{"compound": "unsupported 8-cation-layer (011) slab cleaved from ferroelectric o-HfO2 (Pca21)", "system": "polar axis c, with 3 × (O replaced by NH) on each face per 37 Å² cell", "method": "r²SCAN on r²SCAN+rVV10 geometries", "remark": "not checked against measurements; includes the effect of the field from its faces' net charge", "excess energy normalised to surface area, averaged over both sides, taking the crystal and free NH3 and H2O at 0 K as zero [J/m²]": 3.174, "formation energy relative to bulk monoclinic P21/c and gas-phase NH3 and H2O at 0 K [meV per cation]": 981.3}
{"compound": "slab model of the cubic ZrO2 (110) surface (Fm-3m, free-standing, 8 cation layers)", "system": "with 2 H2O taken up on each face per 36 Å² cell", "method": "r²SCAN+rVV10", "remark": "not checked against measurements; the film left that phase as it relaxed, and what it became depends on the search", "surface excess energy per unit area relative to the parent crystal and gaseous H2O at 0 K, averaged over both sides [J/m²]": -0.082, "excess energy over the bulk monoclinic (P21/c) polymorph and free H2O molecules at 0 K [meV per cation]": 114.7}
{"compound": "a free-standing (001) film of 6 cation layers cut from polar orthorhombic (Pca21) Hf0.5Zr0.5O2", "system": "polar axis c, Hf and Zr in alternate planes, with 4 H2O taken up on each face per 26 Å² cell, faces named by its polarization as cut", "method": "HSE06 on r²SCAN+rVV10 geometries", "remark": "not checked against measurements; the film left that phase as it relaxed, and what it became depends on the search", "surface excess energy per unit area relative to the parent crystal and gaseous H2O at 0 K, averaged over both sides [J/m²]": -0.814, "excess energy over the bulk monoclinic (P21/c) polymorph and free H2O molecules at 0 K [meV per cation]": -156.7}
{"compound": "free-standing rutile (P42/mnm) GeO2(100) slab with 2 cation layers", "system": "bare", "method": "HSE06 on r²SCAN+rVV10 geometries", "remark": "not checked against measurements; the film left that phase as it relaxed, and what it became depends on the search", "slab energy in excess of the bulk crystal divided by the total area of both surfaces [J/m²]": 0.501, "total energy referenced to the bulk rutile structure (space group P42/mnm) [meV per cation]": 396.2, "magnitude of the vacuum-level step across the film [eV]": 0.00}
{"compound": "β-Ga2O3(-201) slab in vacuum (2 cation layers, bulk space group C2/m)", "system": "indexed on a 12.2 × 3.0 × 5.8 Å cell, bare", "method": "r²SCAN+rVV10", "remark": "not checked against measurements; the film left that phase as it relaxed, and what it became depends on the search", "slab energy in excess of the bulk crystal divided by the total area of both surfaces [J/m²]": 1.059, "energy relative to the bulk β (C2/m) phase [meV per cation]": 741.4, "magnitude of the vacuum-level step across the film [eV]": 1.27}
{"compound": "unsupported w-ZnO(10-10) film (P6_3mc, 2 cation layers)", "system": "bare", "method": "one-shot HSE06 on r²SCAN+rVV10 orbitals and geometries", "remark": "not checked against measurements; the film left that phase as it relaxed, and what it became depends on the search", "slab energy in excess of the bulk crystal divided by the total area of both surfaces [J/m²]": 0.912, "relative energy (bulk P63mc wurtzite taken as zero) [meV per cation]": 478.1}
{"compound": "free-standing (0001) film of 4 cation layers cut from hexagonal (P-3m1) La2O3", "system": "indexed on a 3.9 × 3.9 × 6.1 Å cell, 2×2 cell, with 3 H2O taken up on each face per 53 Å² cell", "method": "one-shot HSE06 on r²SCAN+rVV10 orbitals and geometries", "remark": "not checked against measurements; the film left that phase as it relaxed, and what it became depends on the search; the phase may yet survive in DFT", "surface excess energy per unit area relative to the parent crystal and gaseous H2O at 0 K, averaged over both sides [J/m²]": -0.434, "energy relative to the bulk hexagonal (P-3m1) phase and free H2O at 0 K [meV per cation]": -181.1}